Q: What does PBEsol give for Al substituting for Mo at the (103)[010] symmetric tilt grain boundary in C11b MoSi2 (one solute atom per 0.99 nm²) (remark: not checked against measurements)?
A: The minimum segregation energy over all sites, relative to a substitutional site in bulk MoSi2 (negative if bound) is -0.54 eV.

Q: What does r2SCAN give for Si on Mo at the coincident-site interface of tetragonal MoSi2 (110) and β Si3N4 (0001) (substituting for Mo 2.3 Å from the interface plane, one antisite atom per 0.53 nm², matched at 3:1 surface cells, rotated by 29.9°, Si3N4 strained by 3.1% and 2.8%) (remark: not checked against measurements; an idealized interface, with no sites tried inside the Si3N4; the two sides sheared, so it depends on the coverage; the antisite atom relaxes over 1 Å off that site)?
A: The segregation energy relative to a substitutional site in bulk MoSi2 (negative = favorable segregation) is -2.43 eV.

Q: What does r2SCAN give for Cl substituting for Si at the coincidence interface of tetragonal MoSi2(110) with TiN(001) (one solute atom per 1.06 nm², matched at 6:12 surface cells, rotated by 1.7°, TiN strained by 2.7% and -3.8%) (remark: not checked against measurements; an idealized interface, with no sites tried inside the TiN)?
A: The minimum segregation energy over all sites, relative to a substitutional site in bulk MoSi2 (negative if bound) is -2.75 eV.

Task: estimate the r2SCAN result for Mn substituted for Mo at the coincidence interface of tetragonal MoSi2(110) and the O-terminated α-quartz SiO2(0001) surface (substituting on the most open Mo site, one solute atom per 1.59 nm², matched at 9:7 surface cells, rotated by 19°, SiO2 strained by 4.4% and 4%) (remark: not checked against measurements; an idealized interface, with no sites tried inside the SiO2; the partner has distorted).
Answer: segregation energy relative to a substitutional site in bulk MoSi2 (negative = favorable segregation) -1.06 eV